First-principles data

amorphous oxide with a metal composition of In:Ga:Zn = 5:1:3, In atom (with a share of the trapped electrons; neighbours O at 2.09, 2.11 and 2.19 Å; nearest metal In at 2.81 Å; 3.85 Å from the defect) at interstitial H (charge -1; as a hydroxyl; nearest metals Zn at 2.4 Å, Ga at 2.5 Å, In at 2.6 Å, In at 2.7 Å and In at 2.8 Å) | r²SCAN (remark: a learned potential made the glass; metals trap two of the electrons, and in HSE06 such forms are almost never as stable as charge +1) | sphere-projected s population difference for the same atom (defective minus defect-free): 0.17
molybdenite (MoS2) in #194, interstitial hydrogen atom, 2H polytype, at the measured lattice, charge -1, atom: Mo with 6 S at 2.36 to 2.74 Å, 4.2 Å from the defect | r²SCAN | Mo Bader charge q (ground state): 1.16 e | change in Mo Bader charge relative to the perfect crystal: -0.08 e
MeSO3H adsorbed on amorphous Al2O3 with 7.2 OH per nm², coverage 0.90 per nm², reacted: split into CH3SO3 (on Al) and H (on O), 1 O-H bond opened | HSE06-D3//r2SCAN+rVV10 (remark: not checked against measurements; one small patch, and a learned potential made the glass; the surface is metastable, as it has a lower form; other products may be lower) | reaction energy for chemisorption from the gas, with reaction at the surface (negative = exothermic): -2.28 eV
aqueous conversion of [Ge(C2H4NO2)(OH)3] (trigonal bipyramidal, singlet, ligand bound by 1 O on N and 1 carbonyl O, protonated at amide N) to [Ge(C2H4NO2)(OH)3(H2O)] (octahedral, singlet, ligand bound by 1 O on N and 1 carbonyl O, protonated at amide N), balanced by liquid water; ligand, in any protonation state: acetohydroxamate | ωB97M-V/SMD//B3LYP-D4 with no outer waters (remark: not checked against measurements) | standard Gibbs energy change at 25 °C: 23.1 kJ mol⁻¹